Calculations on an As_N-Fe_Ga pair in gallium nitride (charge +2, spin 5/2, about Cs symmetry, nucleus: Ga with 4 N at 1.93 to 1.96 Å, 3.27 Å from the atom with the most spin, mean of 4 alike) with PBEsol on HSE06 geometries (remark: a state with opposed spins is lower; not HSE06's ground state; not a gapped ground state in this method) yield a nuclear quadrupole coupling constant (NQCC) of gallium-69 of -7.36 MHz and a Voronoi atomic spin population ρ of 0.015 electrons.